First-principles data

Task: estimate the LAK ΔSCF on r2SCAN geometries result for an O atom (of a hydroxyl; neighbours In at 2.23 Å (which has 5 O), In at 2.27 Å (6 O), In at 2.43 Å (6 O); H at 0.980 Å; 0.98 Å from the defect) at an O vacancy holding two H (charge +2; as one H on metal and a hydroxyl; the missing O was bonded to 2 In and 1 Ga; nearest metals Ga at 1.9 Å, In at 2.3 Å, In at 2.3 Å, Ga at 3.6 Å and In at 3.7 Å) in amorphous In-Ga oxide (In:Ga = 1:1) (remark: a learned potential made the glass; without the cell's charged background, about 0.2 eV higher per unit of positive charge).
Answer: O 1s chemical shift in binding energy, referenced to the average of all O sites in the defect-free film 1.63 eV

Q: What does DFT-r2SCAN give for C (space group Fd$\bar{3}$m) (pulled along [100] under a steady isostatic pressure of 8 GPa, otherwise free to deform, stress and strain zeroed after pressurization)?
A: The volume change at 30% tensile strain is 32.4 %, the volume change at 32.5% tensile strain is 36.0 %, the volume change at 35% tensile strain is 39.7 %, the volume change at 37.5% tensile strain is 43.5 %, the volume change at 40% tensile strain is 47.5 % and the volume change at 42.5% tensile strain is 51.0 %.